{"compound": "Hf2Se", "space_group": "P63/mmc", "method": "HSE", "min. optical phonon freq. at Γ (imag. as negative) [cm-1]": 75.64}
{"compound": "LuSbO₄", "space_group": "No. 88", "method": "HISS", "min. optical phonon freq. at Γ (imag. as negative) [cm-1]": 94.75}
{"compound": "Mg2Zn2SSe3", "space_group": "P3m1", "system": "-2% uniaxial strain along [11-20]", "method": "r²SCAN", "min. optical phonon freq. at Γ (imag. as negative) [cm-1]": 39.08, "relative permittivity εr (electronic contribution, averaged over directions)": 5.067, "isotropically averaged refractive index n(λ → ∞)": 2.251}
{"compound": "indium gallium antimonide (InGa₅Sb₆)", "space_group": "No. 115", "method": "PET-MAD-S 1.6 (machine-learned potential)", "min. optical phonon freq. at Γ (imag. as negative) [cm-1]": 36.84, "orientation-averaged phonon thermal conductivity at 300 K [W/mK]": 17.12, "phonon thermal conductivity κph in the plane normal to c at 300 K [W/mK]": 19.40, "κph ∥ c at 300 K [W/mK]": 12.55, "isotopically pure lattice thermal conductivity κ_pure at 300 K, averaged over x, y and z [W/mK]": 17.32}
{"compound": "ScAuF4", "space_group": "P4/mmm", "method": "r²SCAN+D3(BJ)-ATM", "min. optical phonon freq. at Γ (imag. as negative) [cm-1]": 38.01, "relative permittivity εr (electronic contribution, averaged over directions)": 3.359, "isotropically averaged refractive index n(λ → ∞)": 1.833}
{"compound": "calcium platinum silver germanide (CaPtAgGe₂)", "space_group": "No. 22", "system": "at the lattice parameters of SrPtAgGe₂", "method": "HSE", "min. optical phonon freq. at Γ (imag. as negative) [cm-1]": 35.29}
{"compound": "Ge₅Si₃", "space_group": "No. 8", "system": "-2% equibiaxial strain in (010)", "method": "GGA-PBEsol", "min. optical phonon freq. at Γ (imag. as negative) [cm-1]": 62.12}
{"compound": "TiRh₂In intermetallic", "space_group": "No. 225", "method": "HISS", "min. optical phonon freq. at Γ (imag. as negative) [cm-1]": 150.5}
{"compound": "Hf₃Pt₂ intermetallic", "space_group": "No. 164", "method": "GGA-PBEsol", "min. optical phonon freq. at Γ (imag. as negative) [cm-1]": 66.27}
{"compound": "B₃N₂P", "space_group": "No. 156", "method": "GFN1-xTB (tight binding)", "min. optical phonon freq. at Γ (imag. as negative) [cm-1]": 238.1}
{"compound": "ScMo5", "space_group": "C2/m", "system": "-0.75% biaxial strain in the (001) plane", "method": "GGA-PBEsol", "min. optical phonon freq. at Γ (imag. as negative) [cm-1]": 149.3}
{"compound": "ZnZrRuRh intermetallic", "space_group": "No. 216", "method": "GGA-PBEsol", "min. optical phonon freq. at Γ (imag. as negative) [cm-1]": 168.3, "λ": 0.361, "electronic MFP λe (T = 300 K) [nm]": 6.377}